First-principles data

CuAuO2 (100) (space group C2/m); r²SCAN; surface formation energy: 0.22 J/m2
V_O3 (threefold site) adjacent to Ti in HfO2 with Δμ(O) = −4 eV; HSE; thermal ionisation energy of the first trapped electron: 2.48 eV; optical detrapping energy of the first captured electron: 3.53 eV; correlation energy U of the defect center: 0.724 eV; E_b: 0.527 eV
BaMg2(SO4)3 (space group R-3c), (10-14) surface; r²SCAN; IP: 7.41 eV
ScGaN2 (space group Pmc21); HSE; atomic volume: 12.8 A^3/atom
Ca5Y2S8 (space group Immm); r²SCAN; density: 2.90 g/cm^3; signed distance to the hull of all other phases (positive above): 14 meV/atom; E_coh per atom: 5.25 eV atom⁻¹
ZrN/1.8 nm HfO2/0.7 nm SiO2 gate stack with a capping plane containing 1 Al and 1 Y; our DFT code (LDA); V_th: -0.661 V; channel sheet charge density: 22.7 10¹²/cm²; effective metal work function: 3.54 eV; ideal work of adhesion: 5.51 J/m2
lithium metaantimonate (space group Fddd); r²SCAN; magnetic moment per atom: 0.00 μB/atom
GaP doped to 10^17.85 cm⁻³ with beryllium, grown at 650 °C in 10^−1 bar of hydrogen with the anion chemical potential a fraction 0.57 of the way from the anion-poor to the anion-rich limit, and subsequently annealed at 550 °C; VASP (PBEsol with hybrid band edges); log₁₀(p/cm⁻³): 17.77; log10 of the compensating charge density in cm⁻³: 15.32; dopant supersaturation: -0.208 eV
H|Ge1Si1|H at −1% strain with 15×10¹² electrons per cm²; our DFT code (LDA, rigid bands); Stark-induced change in the band gap: 51 meV
BaRh2 (space group P4332); GGA-PBEsol; magnetic moment per atom: 0.00 μB/atom
HfN/HfO2 (2.2 nm)/SiO2 (0.5 nm) with 1 C and 2 N in the oxygen plane; Tsu-Esaki tunnelling with the PBEsol/HSE06 barrier and PBEsol band mass; log10(J_G): -3.05 A/cm²
Hf2N2IBr (space group P21/m); HSE; bandgap calculated with the HSE06 hybrid functional: 2.21 eV